First-principles data

crystal  symmetry  system  method  remark  result
PuBaCl4  C2/c, #15  -  r²SCAN+rVV10  -  calculated band gap 0.64 eV
GaPtZr  P-62c, #190  -  DFT-r2SCAN  -  average QTAIM atomic volume of Zr 13.5 Å³; average QTAIM atomic volume of Pt 23.9 Å³; average QTAIM atomic volume of Ga 15.2 Å³
GaCr3C2  P63/mmc, #194  -  DFT-r2SCAN  -  distance between the nearest chromium and carbon atoms 1.97 angstrom; distance between the nearest chromium and gallium atoms 2.71 angstrom
FeMo2W8  C2/m, #12  -  DFT-r2SCAN  -  highest spin moment in any atom-centred sphere 2.68 μB
TlLiCsI3  Cmcm, #63  -  r²SCAN+rVV10  -  n(Cs 5p) per atom summed over filled states 6.0; DOS-weighted average of E − E_VBM over occupied Cs 5p states -7.91 eV; n(Tl 6s) per atom summed over filled states 2.0; DOS-weighted average of E − E_VBM over occupied Tl 6s states -3.92 eV; n(Tl 6p) per atom summed over filled states 1.0; n(I 5p) per atom summed over filled states 5.5
RuNi2V  P4/mmm, #123  -  DFT-r2SCAN  metallic, and in good metals electrons carry most of the heat  bulk modulus divided by modulus of rigidity 1.96; vl 6.64 km s⁻¹; shear sound velocity 3.66 km s⁻¹; mean sound speed 4.08 km s⁻¹; T_Debye 534 K; minimal lattice thermal conductivity (k_min) 1.5 W m-1 K-1
SnCa4S5  I4, #79  119Sn Mössbauer effect  DFT-r2SCAN  -  Sn isomer shift relative to CaSnO3 or SnO2 3.98 mm/s; Sn Mössbauer ΔEQ 0.81 mm/s; Sn-site Vzz -9.76 ×10²¹ V/m²; asymmetry parameter of the electric field gradient at Sn 0.00
PuAg2Tl2Se4  C2/m, #12  -  r²SCAN+rVV10  -  second-order elastic constant C46 2.3 GPa
ordered Ta4.5Nb0.5Se0.5S1.5  P4mm, #99  -  r²SCAN+rVV10  -  hyperbolic bandwidth 0.00 eV; mean interband ε″ (800–2500 nm) 42
PuNpO6Br2  C2/m, #12  -  r²SCAN+U  -  formation energy from the elements -2.08 eV/atom
MnW2Ti2  I4/mmm, #139  -  DFT-r2SCAN  -  reflectance (λ = 450 nm) 52 %; reflectance (λ = 550 nm) 54 %; reflectance (λ = 633 nm) 54 %; reflectance (λ = 650 nm) 53 %
C13H18Cl2FeN4O  P1  -  r²SCAN+rVV10  -  B0 15 GPa